First-principles data

At the HISS level, GaAl3Ca4As4O4 (#8) (remark: doubtful: it includes the strain energy of another functional's geometry) shows an E_mix (ref. CaAlAsO and CaGaAsO, both P63mc) of 0.806 meV atom⁻¹.